Simulation summary

WMoO4 [Cmmm], temperature: 300, mass of: Mo, mass: 183.8; Boltzmann equation in r2SCAN+U, with Mo's mass set to 183.8 (remark: without scattering by spins); Tr(κph)/3 at T = 300 K from the phonon Boltzmann equation at the r2SCAN+U level, with one atomic species assigned a different mass: 41.65 W/(m·K); maximum directional κ_lat at T = 300 K from the phonon BTE with r²SCAN+U force constants and an artificial mass for one element: 65.59 W/(m·K); r2SCAN+U BTE phonon thermal conductivity κph in the direction of poorest heat conduction at 300 K, with one element's atomic mass changed: 29.43 W/(m·K); lattice thermal conductivity anisotropy ratio κ_max/κ_min at 300 K (BTE, r2SCAN+U, one element's mass changed): 2.23; mean lattice thermal conductivity κl at 300 K with all elements monoisotopic and one assigned a different mass (Boltzmann transport, r2SCAN with a Hubbard U): 44.45 W/(m·K); a-axis lattice thermal conductivity at 300 K (BTE, r2SCAN+U, atomic mass of one element modified): 29.93 W/(m·K)
Mg2CdZn2S5 [I-4m2]; r2SCAN+rVV10; shear modulus: 24 GPa; Young's modulus (Y): 63 GPa